Computed values

Compound  System  Theory  Remark  net Ru GPC at 100 °C [atoms/nm²]
thermal atomic layer deposition of ruthenium on Ru(10-15) with Ru(C6H6)(CHD) as precursor and HCOOH as co-reactant  doses: 10 Pa for 2 s then 100 Pa for 10 s, with 5 s purges, chd: 1,3-cyclohexadiene  a mean-field microkinetic model on rev-vdW-DF2 (worse than guessing on published processes)  this model missed its lab check; every site acts as a step edge in the model; the precursor already loosens a ligand as it lands; the model has no sink for the precursor's carbon, so any that stays limits growth; no growth of Ru; that may be false, as this functional puts deposition too far uphill  0.00